Computed values

isolated slab with 8 metal-atom layers built from bulk ferroelectric Pca21 ZrO2 in the (011) orientation, polar axis c, at -3% biaxial strain, with 1 × (OH⁻ added on the positive face and H⁺ added on the negative face) per 36 Å² cell by one-shot HSE06 on r²SCAN+rVV10 orbitals and geometries (remark: not checked against measurements; the bare film is only metastable; it may have no barrier to the lower form; only metastable) -> energy change from the bare film (per pair of charges put on the faces, taking up H2O, negative if favorable) -4.021 eV
isolated slab with 3 metal-atom layers built from bulk ferroelectric Pca21 HfO2 in the (001) orientation, polar axis c, with 1 × (F⁻ added on the positive face and O replaced by F on the negative face) per 26 Å² cell by HSE06 on r²SCAN+rVV10 geometries (remark: not checked against measurements; the bare film is only metastable) -> energy change from the bare film (per pair of charges put on the faces, taking up HF and giving off H2O, negative if favorable) -3.958 eV, change in ionisation energy from the bare film (from the bulk band edge, mean of both faces) -0.08 eV